Simulation summary

AgGa₂PSe₂ (space group I4̄m2, tetragonal) by HSE (remark: doubtful: it includes the strain energy of another functional's geometry) → energy of formation -0.53 eV/atom
Sc₂InYN₄ (space group Cmmm, orthorhombic) by PET-OMAD-S (machine-learned potential) → energy of formation -1.42 eV/atom